Computed values

Compound & Case & Theory & Remark & Result \\
\hline
an adlayer of CH3C on Rh(100) & 1.16 nm² cell & RPBE//rev-vdW-DF2 & the surface itself rearranges; a forced packing, past saturation & integral formation energy per adsorbate at 13.8 nm⁻², CH4(g)/H2(g) references 3.96 eV \\
CH adlayer/Al-terminated D0₂₃-ZrAl3(110) & periodic surface cell of 1.47 square nanometres & optB88-vdW//rev-vdW-DF2 & not checked against measurements & integral formation energy per adsorbate at 0.7 nm⁻², CH4(g)/H2(g) references 0.99 eV; integral formation energy per adsorbate at 4.1 nm⁻², CH4(g)/H2(g) references 1.24 eV; integral formation energy per adsorbate at 6.1 nm⁻², CH4(g)/H2(g) references 1.30 eV; integral formation energy per adsorbate at 8.2 nm⁻², CH4(g)/H2(g) references 1.36 eV \\
NH2 overlayer on Ti5Si3(0001) with both Si and Ti exposed & periodic surface cell of 1.44 square nanometres & r2SCAN+rVV10//rev-vdW-DF2 & not checked against measurements; the surface itself rearranges; run without spin, with rev-vdW-DF2's change with spin added; the program warned about an electronic state & integral formation energy per adsorbate at 12.5 nm⁻², NH3(g)/H2(g) references -0.42 eV \\
θ-CuAl2(101), Al/Cu-terminated, covered by an atomic P adlayer & periodic surface cell of 1.41 square nanometres & r2SCAN+rVV10//rev-vdW-DF2 & not checked against measurements & integral formation energy per adsorbate at 0.7 nm⁻², PH3(g)/H2(g) references -0.78 eV; integral formation energy per adsorbate at 2.1 nm⁻², PH3(g)/H2(g) references -0.99 eV; integral formation energy per adsorbate at 4.3 nm⁻², PH3(g)/H2(g) references -0.98 eV \\